Simulation summary

formula  space group  theory  remark  CBM effective mass [m₀]
ZnBiO2I  I4mm  SOGGA11  doubtful: it relaxed to a cell whose proportions differ from the given one's by over 8%  0.35
Rb₄OSe  P4/mmm  DFT-r2SCAN  -  0.36
LiScPb₂O₆  R3  BLYP  -  0.43
CsSnH  Ama2  DFT-r2SCAN  -  0.31
AuGaTe₂  P1  DFT-HSE06  doubtful: it relaxed to a cell whose proportions differ from the given one's by over 8%  0.53
MgCdZn4Se2Te4  C222  DFT-PBEsol  -  0.10
Ba₃OS₂  P3̄m1  DFT-r2SCAN  -  0.47
Cs₂AuAs  Cmcm  DFT-HSE06  -  0.42